Task: estimate the r2SCAN+rVV10 result for the (11-20) surface of SrGaSi (space group P-6m2) (4.2 Å film).
Answer: surface energy 1.05 J/m2